compound & symmetry & case & theory & field gradient Vzz at Cl [10²¹ V/m²] & asymmetry η of the gradient at Cl & quadrupole coupling of ³⁵Cl [MHz] & quadrupole resonance frequency of ³⁵Cl [MHz] \\
\hline
tetragonal Rb3Ca2Cl7 & I4/mmm, No. 139 & element: Cl & r²SCAN+rVV10 & 2.80 & 0.00 & 5.54 & 2.77 \\